Simulation summary

A Ga atom (bonded to 3 N at 1.93 to 1.94 Å; 2.0 Å from the defect's centre; 6.2 Å into the GaN from the interface at the Ga face (0001) of GaN) at an N vacancy (charge +1; 6.2 Å into the GaN from the interface at the N face (000-1) of GaN) in a stack of epitaxial Al0.25Ga0.75N constrained to the in-plane lattice of its GaN(0001) substrate was studied in HSE06 hybrid DFT (remark: one small model of the interface; the alloy is an ordered stand-in), where its ground-state intrinsic atomic orbital (IAO) charge on the gallium atom equals 0.69 e.
Within PBEsol on HSE06 geometries, a defect pair of a W-for-In substitution and a Mg-for-Zn substitution in monoclinic InGaZnO4 (space group #10) (Ga and Zn ordered in rows, charge +1, spin 1, on the In site with 6 O at a mean 2.19 Å, about C1 symmetry, nucleus: O with 1 W at 2.02 Å, 1 Mg at 2.05 Å and 2 In at 2.20 to 2.26 Å, 2.02 Å from the atom with the most spin) (remark: sensitive to the k-mesh) is found to have a ¹⁷O Fermi contact term of -6.08 MHz, a ¹⁷O anisotropic hfi parameter (A∥ − a)/2 of -2.20 MHz, a nuclear quadrupole coupling constant of ¹⁷O of 1.67 MHz and a site spin magnetisation (Voronoi-cell integration) of 0.046 electrons.
An O atom (neighbours Ga at 1.83 Å (which has 3 O), Ga at 1.98 Å (5 O), Ga at 2.07 Å (5 O); 2.87 Å from the defect) at an O vacancy (charge 0; the missing O was bonded to 2 Ga and 1 Zn; nearest metals Ga at 1.5 Å, Ga at 1.6 Å, Zn at 1.6 Å, Zn at 3.7 Å and Ga at 3.8 Å) in a-Ga-Zn-O (cation ratio Ga:Zn = 2:1) (broadening width 1 eV, energies corrected to reproduce the experimental peak in ZnO) was studied in LAK with a full core hole on r2SCAN geometries (remark: such values missed their lab check; a learned potential made the glass), where its O K-edge XANES onset energy at σ = 0.25 Mb equals 531.65 eV, its centroid energy of the O K-edge absorption spectrum between 528 and 548 eV equals 538.98 eV, its O K-edge XAS peak position (1st of 2 peaks) equals 534.5 eV and its E_peak (O K-edge XAS, 2nd of 2 peaks) equals 539.3 eV.
An O atom (bonded to 3 In and 1 Ga at 2.01 to 2.27 Å) in a-In-Ga-O (cation ratio In:Ga = 1:5) (pristine, quenched model 8) was studied in HSE06 on r2SCAN geometries (remark: such values missed their lab check; a learned potential made the glass), where its nuclear quadrupole coupling constant C_Q of ¹⁷O equals 2.91 MHz.
The band of the rock of NH2 bonded to Si (2 modes per cell) at the reacting site after the step N-H* + HfCl4 → N-HfCl3* + HCl on Si(100)-(2×1), with one NH2 and one H on each dimer, and every NH2 on the same side of the row (1.2 nm² cell) was studied in rev-vdW-DF2 (remark: not checked against measurements; the product may have lower forms), where its IR band intensity per simulation cell (electric field along the surface normal) equals 0.4 km/mol.
The etch step (*O)3Si(NH2) + HCl(g) → (*O)2SiCl(NH2) + *OH (HCl breaking the Si-O back bond) on α-cristobalite SiO2 cut along the (101) plane and hydroxylated to 4.9 Q³ Si–OH groups per nm² (simulation box with 1.63 nm² in-plane area) was studied in rev-vdW-DF2//r2SCAN+rVV10 (remark: r2SCAN+rVV10 missed its lab check on barriers; a higher saddle may lie on the way; a proton is already shared or passed in the adsorbed state), where its E(TS) − E(adsorbed reactants) equals 1.88 eV and its overall energy barrier (largest rise from any state to a later one) equals 1.88 eV.
Interstitial Ru in orthorhombic Sb2Se3 (space group Pnma) (with chemical potentials relative to the elements of 0 eV for Ru) was studied in r2SCAN+rVV10 with HSE06 band edges (remark: a lower state may be missing; not checked against measurements), where its formation energy (charge +3, Fermi level at VBM) equals -1.02 eV, its formation energy (charge +2, Fermi level at VBM) equals -0.65 eV, its formation energy (charge 0, Fermi level at VBM) equals 1.59 eV, its formation energy (charge -1, Fermi level at VBM) equals 2.51 eV, its formation energy (charge -2, Fermi level at VBM) equals 3.27 eV and its formation energy with the Fermi level at midgap equals 0.76 eV.
Within r2SCAN meta-GGA, a defect pair of a N-for-O substitution and a Mg-for-Al substitution in alpha-Al2O3 (most stable geometry for each charge state) (remark: the supercell may bias an open shell's anisotropy; not checked against measurements) is found to have a dE_f/dε_∥ ((001) biaxial strain, tension positive, charge state +1, E_F = E_VBM) of -180 meV/%, a minimum ∂E_form/∂ε over orientations, uniaxial tension along [100] with lateral relaxation, charge state +1, Fermi level at E_v of -93 meV/% and an upper limit over orientations of the formation energy vs. tensile strain slope, uniaxial stress along [100], charge +1, Fermi energy at the valence band edge of -45 meV/%.
An O atom (bonded to 3 In and 1 Zn at 2.05 to 2.37 Å) in a-In–Ga–Zn–O with cation ratio In:Ga:Zn = 5:1:6 (pristine, quenched model 5) was studied in HSE06 on r2SCAN geometries (remark: such values missed their lab check; a learned potential made the glass), where its nuclear quadrupole coupling constant C_Q of ¹⁷O equals 2.34 MHz.
Within HSE06 on r2SCAN geometries, tantalum interstitial in amorphous Si3N4 (+4 charge state, Fermi level at the middle of the gap, averaged over supercells using the most stable site in each) (remark: not checked against measurements; a learned potential made the glass; the guest binds to a flaw of the glass in some cells) is found to have a solution energy relative to a free tantalum atom of -3.19 eV.
AlH2(iPr-amd) adsorbed on Cu(111) (iPr-amd: N,N'-diisopropylacetamidinate) was studied in r2SCAN+rVV10//rev-vdW-DF2 (remark: the same calculation in rev-vdW-DF2 missed its lab check on binding energies; some starts fell apart, so it may be short-lived), where its G_ads (harmonic), 10 Pa, 400 °C equals -0.37 eV.
Within PBEsol on r2SCAN+rVV10 geometries, a shorted capacitor of polar (Pca21) Hf0.5Zr0.5O2 (001) between Ir(111) electrodes (8 cation planes thick, ordered alloy, fcc Ir strained to fit the film, abrupt single-domain model, polarization counted from cubic fluorite) (remark: the same calculation in r2SCAN+rVV10 missed its lab check; the electrode is strained by up to 6.7%; includes any change in the interface's bonding) is found to have a change in the interfacial barrier E_C − E_F on ferroelectric switching (P away from minus toward the electrode) of -0.44 eV.
Within PBEsol ΔSCF on r2SCAN+rVV10 geometries, a surface N atom (bonded to 5 Ti, and to Si of the adsorbate; 0.3 Å above the adsorbate-free surface's top heavy atom) beside intact adsorbed SiMeCl3 on bare TiN(100) surface (at a coverage of 0.86/nm²) (remark: its lab check passed, but had no case like this; at best metastable, as a reacted form is lower) is found to have a N 1s binding energy (referenced to the Fermi level, calibrated to one measured line) of 397.75 eV and a ΔBE(N 1s) vs. the substrate peak of 0.32 eV.
Within ωB97M-V//ωB97X-D3(BJ), the gas-phase dissociation Y(iPr-fmd)3⁺ → Y(iPr-fmd)2 + iPr-fmd⁺ (rearranged) (iPr-fmd: N,N'-diisopropylformamidinato) (remark: not checked against measurements) is found to have a dissociation energy (T = 0 K) of 4.23 eV.
Within rev-vdW-DF2//r2SCAN+rVV10, pyridine adsorbed on Ge(111), with one Cl on each top Ge atom (coverage 0.80 per nm², intact) (remark: not checked against measurements) is found to have an E_ad (negative values indicate attraction to the surface) of -0.29 eV.
A C atom (bonded to H, 2 C and Hf; one of 6 alike) of intact adsorbed HfCp2Me2 on clean Ru(0001) (at a coverage of 0.99/nm²) was studied in r2SCAN ΔSCF on r2SCAN+rVV10 geometries (remark: not checked against measurements; partly dissociated, with a bond stretched by over 18%), where its core-level C 1s binding-energy shift (relative to C bonded to H, 2 C and Hf in gaseous HfCp2Me2, after adding the adsorbate-free surface's work function) equals -0.54 eV, its initial-state part of the C 1s shift (relative to C bonded to H, 2 C and Hf in gaseous HfCp2Me2, after adding the adsorbate-free surface's work function) equals 1.67 eV and its final-state (screening) part of the C 1s shift (relative to C bonded to H, 2 C and Hf in gaseous HfCp2Me2, after adding the adsorbate-free surface's work function) equals -2.21 eV.